Calculated properties

Within r2SCAN, OsEu2H5 (space group I4mm) is found to have a density of 8.13 g cm⁻³, an energy above the convex hull of competing phases of 65 meV atom⁻¹, a cohesive energy per atom of 3.59 eV per atom and a Fermi-level density of states of 0.47 per eV per atom.
Within r²SCAN+rVV10, Bi4ZnLa2 (space group P-4m2) is found to have a density of 9.20 g cm⁻³, an energy above the convex hull of competing phases of -8 meV atom⁻¹, a cohesive energy per atom of 3.68 eV per atom and a Fermi-level density of states of 0.32 per eV per atom.
Within r²SCAN+rVV10, Mg5Li7 (space group C2/m) is found to have a density of 1.15 g cm⁻³, an energy above the convex hull of competing phases of 3 meV atom⁻¹, a cohesive energy per atom of 1.74 eV per atom and a Fermi-level density of states of 0.42 per eV per atom.
Mn2CaF6 (space group I4/mmm) was studied in r²SCAN+U, where its density equals 4.01 g cm⁻³ and its energy above the convex hull of competing phases equals 29 meV atom⁻¹.
Au2ZnSiO4 (space group Pc) was studied in r2SCAN, where its density equals 8.12 g cm⁻³, its energy above the convex hull of competing phases equals 220 meV atom⁻¹ and its cohesive energy per atom equals 4.42 eV per atom.
Within r²SCAN+rVV10, Nb3Se3S (space group P63/m) is found to have a density of 6.28 g cm⁻³, an energy above the convex hull of competing phases of -16 meV atom⁻¹, a cohesive energy per atom of 5.59 eV per atom and a Fermi-level density of states of 0.43 per eV per atom.
Within r2SCAN, GaAgY (space group C2/m) is found to have a density of 7.02 g cm⁻³, an energy above the convex hull of competing phases of 29 meV atom⁻¹, a cohesive energy per atom of 3.82 eV per atom and a Fermi-level density of states of 0.43 per eV per atom.
Within r2SCAN, La2CuSe4O12 (space group P21/c) is found to have a density of 4.71 g cm⁻³, an energy above the convex hull of competing phases of -21 meV atom⁻¹ and a cohesive energy per atom of 4.68 eV per atom.